GFN1-xTB (tight binding) gives ZrSnPt3Se10 (zirconium tin platinum selenide) (space group P3m1, #156) (-0.8% biaxial strain in the (0001) plane) (remark: doubtful: it relaxed to a cell whose proportions differ from the given one's by over 8%) a cell volume per atom of 19.9 A^3/atom.
r2SCAN+D3(BJ) predicts that CSe2 (space group Pbcn, #60) has a cell volume per atom of 29.7 A^3/atom.
GGA-PBEsol gives PbSnSeTe (space group Pmm2, #25) a cell volume per atom of 29.8 A^3/atom.
GGA-PBEsol gives BaLuP2O8 (space group P-3m1, #164) a cell volume per atom of 15.5 A^3/atom.